First-principles data

1. In6GaAs2PSb4 (Cm): PET-MAD-S 1.6+D3(BJ) (machine-learned potential) heat of formation -0.24 eV/atom
2. orthorhombic TiP4 (Cmmm, #65): PBEsol heat of formation -0.43 eV/atom
3. orthorhombic Eu2Cu3AuGe4 (C222, #21): r²SCAN (remark: doubtful: it includes the strain energy of another functional's geometry) heat of formation -0.51 eV/atom
4. orthorhombic Ba4Cu4Co2O4SeS3 (Amm2, #38): PBEsol heat of formation -1.36 eV/atom